DFT results

cyclo-CH(CH2CH3)CH2CH2CH2CH2CH2_ads at the Mo(110) surface
functional: rev-vdW-DF2
remark: this method missed its lab check on binding energies
ΔG of adsorption at 200 °C and a pressure of 10 Pa, harmonic adsorbate model: 0.36 eV
ΔG of adsorption at 300 °C and a pressure of 10 Pa, harmonic adsorbate model: 0.61 eV
ΔG of adsorption at 400 °C and a pressure of 10 Pa, harmonic adsorbate model: 0.86 eV

Si-terminated hexagonal MoSi2(10-11) with adsorbed SiBrI3
functional: r²SCAN+rVV10//rev-vdW-DF2
remark: the same calculation in rev-vdW-DF2 missed its lab check on binding energies
ΔG of adsorption at 200 °C and a pressure of 10 Pa, harmonic adsorbate model: 0.65 eV
ΔG of adsorption at 300 °C and a pressure of 10 Pa, harmonic adsorbate model: 0.92 eV
ΔG of adsorption at 400 °C and a pressure of 10 Pa, harmonic adsorbate model: 1.19 eV

Ru(EtCp)2 adsorbed on Ru(0001)
functional: r²SCAN+rVV10//rev-vdW-DF2
remark: the same calculation in rev-vdW-DF2 missed its lab check on binding energies
ΔG of adsorption at 200 °C and a pressure of 10 Pa, harmonic adsorbate model: -0.52 eV
ΔG of adsorption at 300 °C and a pressure of 10 Pa, harmonic adsorbate model: -0.24 eV
ΔG of adsorption at 400 °C and a pressure of 10 Pa, harmonic adsorbate model: 0.03 eV